Ni4CoFe5 [C2/m, monoclinic], +6.75% shear deformation between [010] and [001] by DFT (PBE) -> density of states within about 0.2 eV of the Fermi energy 0.809 states/eV per atom, spin polarization near E_F -55.97 %, maximum local spin moment 2.637 μB, elastic strain energy 20.46 meV per atom, shearing stress 8.476 GPa
WNbS4 [P-6m2, hexagonal], (0001) biaxial strain, ε = +0.8% by GFN1-xTB (tight binding) -> density of states within about 0.2 eV of the Fermi energy 0.758 states/eV per atom, elastic strain energy 1.437 meV per atom, half-trace of the in-plane stress tensor (compression negative) 1.488 GPa
TaTiSi2 [Pmm2, orthorhombic] by DFT (PBE) -> density of states within about 0.2 eV of the Fermi energy 0.568 states/eV per atom
dhcp aluminum [P6_3/mmc, hexagonal] by r2SCAN+D3(BJ) -> density of states within about 0.2 eV of the Fermi energy 0.358 states/eV per atom, Voigt–Reuss–Hill shear modulus 42.86 GPa, VRH-averaged elastic modulus E 111.9 GPa, structural energy difference ΔE relative to the fcc phase 20.28 meV per atom, VRH Poisson's ratio 0.305, aggregate compressional wave velocity V_P 7.307 km/s [observed: Al (Fm-3m): shear modulus = 27 GPa (291 K), Young's modulus = 70 GPa (thin rod), Poisson's ratio = 0.33 (>99.5% pure), longitudinal speed of sound = 6.26 km/s (293 K, isotropic solid)]
ReBC [P6_3mc, hexagonal] by optB86b-vdW -> density of states within about 0.2 eV of the Fermi energy 0.248 states/eV per atom
Ge2BiGaTe5 [R3m], on the lattice of Ge2BiSbTe5 by rev-vdW-DF2 -> density of states within about 0.2 eV of the Fermi energy 0.312 states/eV per atom
Si3Ge2Sn [P3m1, trigonal], -0.5% axial strain in the [0001] direction by DFT (PBEsol) -> density of states within about 0.2 eV of the Fermi energy 0.078 states/eV per atom
NiPtSTe [R3m, rhombohedral] by r2SCAN+rVV10 -> density of states within about 0.2 eV of the Fermi energy 0.659 states/eV per atom, mean carrier speed at the Fermi energy 4.757 10⁵ m/s
HgCd2H6 [Immm, orthorhombic] by DFT-LDA -> density of states within about 0.2 eV of the Fermi energy 0.156 states/eV per atom
NbHf3N4 [Cmmm, orthorhombic] by DFT (PBEsol) -> density of states within about 0.2 eV of the Fermi energy 0.359 states/eV per atom, Voigt–Reuss–Hill shear modulus 170.4 GPa, VRH-averaged elastic modulus E 428.0 GPa, VRH Poisson's ratio 0.256, aggregate compressional wave velocity V_P 6.398 km/s, v_t (polycrystal) 3.664 km/s
titanium(II) sulfide (TiS) [P6_3mc, hexagonal] by r2SCAN meta-GGA (remark: doubtful) -> density of states within about 0.2 eV of the Fermi energy 0.537 states/eV per atom
Zr2CTe [P63/mmc] by LDA (VWN) -> density of states within about 0.2 eV of the Fermi energy 0.249 states/eV per atom